Simulation summary

When RbAu3Si (space group R3m, rhombohedral) is calculated with optB88-vdW, the shear modulus (Hill average) is 20.32 GPa, the Young's modulus (Hill average) is 55.41 GPa, the elastic constant C11 is 116.6 GPa, the elastic constant C12 is 65.92 GPa, the elastic constant C13 is 48.89 GPa and the elastic constant C33 is 74.28 GPa.
We ran MACE-MPA-0 (machine-learned potential) on Ag2In5Al (space group I4/mmm, tetragonal) and found that its shear modulus (Hill average) is 4.91 GPa, its Young's modulus (Hill average) is 14.23 GPa, its elastic constant C11 is 55.28 GPa, its elastic constant C12 is 45.56 GPa, its elastic constant C13 is 42.56 GPa and its elastic constant C33 is 52.60 GPa.
We ran DFT-PBEsol on PbSn3S4 (space group Cmmm, orthorhombic) and found that its shear modulus (Hill average) is 33.35 GPa, its Young's modulus (Hill average) is 84.60 GPa, its Poisson's ratio (Hill average) is 0.268, its longitudinal speed of sound in a polycrystal is 4.209 km/s, its transverse speed of sound in a polycrystal is 2.368 km/s and its elastic Debye temperature is 271.4 K.
When Au3VSSe3 (space group R3m, rhombohedral) is calculated with PET-OMAD-S+D3(BJ) (machine-learned potential), the shear modulus (Hill average) is 18.08 GPa, the Young's modulus (Hill average) is 47.16 GPa, the elastic constant C11 is 61.47 GPa, the elastic constant C12 is 25.99 GPa, the elastic constant C13 is 31.75 GPa and the elastic constant C33 is 59.99 GPa.
We ran DFT-PBEsol on PbSi3O8 (space group P2/m, monoclinic) and found that its shear modulus (Hill average) is 133.3 GPa, its Young's modulus (Hill average) is 335.9 GPa, its Poisson's ratio (Hill average) is 0.260, its longitudinal speed of sound in a polycrystal is 8.091 km/s and its transverse speed of sound in a polycrystal is 4.608 km/s.
When Cs2SnCl5I (space group I4mm, tetragonal) is calculated with PET-MAD-S 1.6+D3(BJ) (machine-learned potential), the shear modulus (Hill average) is 7.41 GPa, the Young's modulus (Hill average) is 18.81 GPa, the elastic constant C11 is 23.88 GPa, the elastic constant C12 is 6.52 GPa, the elastic constant C13 is 10.71 GPa and the elastic constant C33 is 18.47 GPa.
We ran DFT-PBEsol on MgCd2HgS2Se2 (space group Pm, monoclinic) and found that its shear modulus (Hill average) is 15.82 GPa, its Young's modulus (Hill average) is 43.28 GPa, its highest zone-centre vibration of the computed cell is 333.8 cm⁻¹, its energy of mixing from Cd3HgS2Se2 and Mg3HgS2Se2 in the Pmm2 structure is 0.759 meV/atom, its Poisson's ratio (Hill average) is 0.368 and its longitudinal speed of sound in a polycrystal is 3.758 km/s.
When Cs5RbAu2Br4 (space group C2, monoclinic) is calculated with MACE-MPA-0 (machine-learned potential), the shear modulus (Hill average) is 4.66 GPa, the Young's modulus (Hill average) is 11.99 GPa, the highest zone-centre vibration of the computed cell is 82.93 cm⁻¹, the energy of mixing from Rb3AuBr2 and Cs3AuBr2 in the Immm structure is 1.551 meV/atom, the Poisson's ratio (Hill average) is 0.286 and the longitudinal speed of sound in a polycrystal is 1.918 km/s.
We ran PET-OMat-S (machine-learned potential) on SrPt2B2C (space group I4/mmm, tetragonal) and found that its shear modulus (Hill average) is 76.16 GPa, its Young's modulus (Hill average) is 199.9 GPa, its elastic constant C11 is 244.0 GPa, its elastic constant C12 is 155.5 GPa, its elastic constant C13 is 118.2 GPa and its elastic constant C33 is 331.9 GPa.
We ran DFT-PBEsol on Cs2CdSe2 (space group Ibam, orthorhombic) and found that its shear modulus (Hill average) is 6.45 GPa, its Young's modulus (Hill average) is 17.38 GPa, its highest zone-centre vibration of the computed cell is 188.2 cm⁻¹, its Poisson's ratio (Hill average) is 0.348, its longitudinal speed of sound in a polycrystal is 2.408 km/s and its transverse speed of sound in a polycrystal is 1.163 km/s.
We ran SevenNet-0 (machine-learned potential) on NbCr3C4 (space group Pm-3m, cubic) and found that its shear modulus (Hill average) is 39.89 GPa, its Young's modulus (Hill average) is 113.6 GPa, its highest zone-centre vibration of the computed cell is 484.1 cm⁻¹, its Poisson's ratio (Hill average) is 0.424, its longitudinal speed of sound in a polycrystal is 6.800 km/s and its transverse speed of sound in a polycrystal is 2.471 km/s.
When Sb2ScAlO6 (space group R3m, rhombohedral) is calculated with MACE-MPA-0 (machine-learned potential), the shear modulus (Hill average) is 37.12 GPa, the Young's modulus (Hill average) is 98.24 GPa, the elastic constant C11 is 197.9 GPa, the elastic constant C12 is 96.27 GPa, the elastic constant C13 is 30.03 GPa and the elastic constant C33 is 152.1 GPa.
We ran DFT-PBEsol on BaSc2ZnSe5 (space group I4/mcm, tetragonal) and found that its shear modulus (Hill average) is 27.13 GPa, its Young's modulus (Hill average) is 71.30 GPa, its elastic constant C11 is 87.79 GPa, its elastic constant C12 is 57.10 GPa, its elastic constant C13 is 38.89 GPa and its elastic constant C33 is 132.6 GPa.
When GeBi2SeTe3 (space group R3m, rhombohedral) is calculated with DFT (LDA), the shear modulus (Hill average) is 27.77 GPa, the Young's modulus (Hill average) is 68.74 GPa, the elastic constant C11 is 88.25 GPa, the elastic constant C12 is 23.04 GPa, the elastic constant C13 is 29.67 GPa and the elastic constant C33 is 57.49 GPa.
When KNaMg2As2 (space group P4mm, tetragonal) is calculated with DFT-PBEsol, the shear modulus (Hill average) is 16.44 GPa, the Young's modulus (Hill average) is 41.88 GPa, the elastic constant C11 is 73.23 GPa, the elastic constant C12 is 7.84 GPa and the elastic constant C13 is 19.01 GPa.
We ran Stillinger-Weber (force field) on Hg6S5Se (space group P3m1, trigonal) and found that its shear modulus (Hill average) is 23.18 GPa, its Young's modulus (Hill average) is 62.18 GPa, its elastic constant C11 is 98.21 GPa, its elastic constant C12 is 51.56 GPa, its elastic constant C13 is 46.57 GPa and its elastic constant C33 is 102.7 GPa.
We ran EAM (force field) on PdPt5Fe2 (space group I4/mmm, tetragonal) (remark: not the ground state) and found that its shear modulus (Hill average) is 76.73 GPa, its Young's modulus (Hill average) is 210.3 GPa, its elastic constant C11 is 384.5 GPa, its elastic constant C12 is 186.5 GPa, its elastic constant C13 is 236.4 GPa and its elastic constant C33 is 340.9 GPa.
When CuAgGa4As2S4 (space group C222, orthorhombic) is calculated with DFT-PBEsol, the shear modulus (Hill average) is 31.67 GPa, the Young's modulus (Hill average) is 83.17 GPa, the highest zone-centre vibration of the computed cell is 338.6 cm⁻¹, the energy of mixing from CuGa2AsS2 and AgGa2AsS2 in the I-4m2 structure is 4.512 meV/atom, the Poisson's ratio (Hill average) is 0.313 and the longitudinal speed of sound in a polycrystal is 4.882 km/s.
We ran PET-OMat-S (machine-learned potential) on Ag2Pt3Zn (space group P4/mmm, tetragonal) and found that its shear modulus (Hill average) is 42.70 GPa, its Young's modulus (Hill average) is 117.4 GPa, its elastic constant C11 is 247.0 GPa, its elastic constant C12 is 90.47 GPa, its elastic constant C13 is 137.7 GPa and its elastic constant C33 is 183.9 GPa.
We ran DFT (LDA) on LiZnN (space group F-43m) and found that its shear modulus (Hill average) is 101.9 GPa, its Young's modulus (Hill average) is 246.4 GPa, its elastic constant C11 is 316.0 GPa, its elastic constant C12 is 53.25 GPa and its elastic constant C44 is 85.97 GPa.
When Cd3HgSe2Te2 (space group P3m1) is calculated with DFT-PBEsol, the shear modulus (Hill average) is 13.75 GPa, the Young's modulus (Hill average) is 37.49 GPa, the elastic constant C11 is 64.75 GPa, the elastic constant C12 is 38.97 GPa, the elastic constant C13 is 32.28 GPa and the elastic constant C33 is 74.10 GPa.
When CaLaPt4 (space group Immm, orthorhombic) is calculated with PET-OMat-S (machine-learned potential), the shear modulus (Hill average) is 29.89 GPa, the Young's modulus (Hill average) is 81.42 GPa, the Poisson's ratio (Hill average) is 0.362, the longitudinal speed of sound in a polycrystal is 3.419 km/s, the transverse speed of sound in a polycrystal is 1.591 km/s and the elastic Debye temperature is 189.0 K.
When Sn3SiO8 (space group R-3) is calculated with rigid-ion Morse (force field), the shear modulus (Hill average) is 111.8 GPa, the Young's modulus (Hill average) is 291.6 GPa, the elastic constant C11 is 448.6 GPa, the elastic constant C12 is 188.1 GPa, the elastic constant C13 is 124.1 GPa and the elastic constant C33 is 468.1 GPa.
When Mg2Cu3Bi (space group R-3m, rhombohedral) is calculated with MACE-MPA-0 (machine-learned potential), the shear modulus (Hill average) is 19.93 GPa, the Young's modulus (Hill average) is 53.34 GPa, the elastic constant C11 is 113.3 GPa, the elastic constant C12 is 54.13 GPa, the elastic constant C13 is 38.53 GPa and the elastic constant C33 is 53.24 GPa.
We ran DFT-HSE06 on Sc4PN3 (space group Pm-3m, cubic) and found that its shear modulus (Hill average) is 128.6 GPa, its Young's modulus (Hill average) is 305.6 GPa, its highest zone-centre vibration of the computed cell is 544.7 cm⁻¹, its Poisson's ratio (Hill average) is 0.188, its longitudinal speed of sound in a polycrystal is 9.196 km/s and its transverse speed of sound in a polycrystal is 5.699 km/s.
When CrFe4 (space group I4/mmm, tetragonal) is calculated with PET-OMat-S (machine-learned potential), the shear modulus (Hill average) is 80.07 GPa, the Young's modulus (Hill average) is 202.1 GPa, the elastic constant C11 is 198.0 GPa, the elastic constant C12 is 103.2 GPa, the elastic constant C13 is 113.4 GPa and the elastic constant C33 is 220.3 GPa.
When Mn5SSe3Te (space group R3m, rhombohedral) is calculated with SevenNet-l3i5 (machine-learned potential) (remark: not the ground state), the shear modulus (Hill average) is 8.43 GPa, the Young's modulus (Hill average) is 23.99 GPa, the elastic constant C11 is 62.98 GPa, the elastic constant C12 is 45.04 GPa, the elastic constant C13 is 45.02 GPa and the elastic constant C33 is 77.04 GPa.
When TiPtCu4 (space group F-43m, cubic) is calculated with PET-MAD-S 1.6 (machine-learned potential), the shear modulus (Hill average) is 72.83 GPa, the Young's modulus (Hill average) is 189.6 GPa, the elastic constant C11 is 255.0 GPa, the elastic constant C12 is 111.2 GPa, the elastic constant C44 is 73.46 GPa and the Poisson's ratio (Hill average) is 0.301.
When Cs2Be2PAs (space group P-6m2, hexagonal) is calculated with DFT-PBEsol, the shear modulus (Hill average) is 31.05 GPa, the Young's modulus (Hill average) is 74.73 GPa, the elastic constant C11 is 107.8 GPa, the elastic constant C12 is 27.30 GPa, the elastic constant C13 is 6.74 GPa and the elastic constant C33 is 86.87 GPa.
We ran DFT-PBEsol on CsBC (space group P-6m2, hexagonal) (remark: doubtful) and found that its shear modulus (Hill average) is 80.54 GPa, its elastic constant C12 is 102.7 GPa, its Poisson's ratio (Hill average) is 0.211, its longitudinal speed of sound in a polycrystal is 6.099 km/s, its transverse speed of sound in a polycrystal is 3.692 km/s and its elastic Debye temperature is 497.2 K.
When CsSrBiBr6 (space group P312, trigonal) is calculated with PET-OMat-S+D3(BJ) (machine-learned potential), the shear modulus (Hill average) is 3.35 GPa, the Young's modulus (Hill average) is 9.04 GPa, the elastic constant C11 is 21.46 GPa, the elastic constant C12 is 14.25 GPa, the elastic constant C13 is 7.34 GPa and the elastic constant C33 is 7.83 GPa.
We ran CHGNet 0.3.0 (machine-learned potential) on Ba2CoO3 (space group Immm) and found that its shear modulus (Hill average) is 22.00 GPa, its Young's modulus (Hill average) is 59.00 GPa, its Poisson's ratio (Hill average) is 0.341, its longitudinal speed of sound in a polycrystal is 3.946 km/s, its transverse speed of sound in a polycrystal is 1.939 km/s and its elastic Debye temperature is 247.2 K.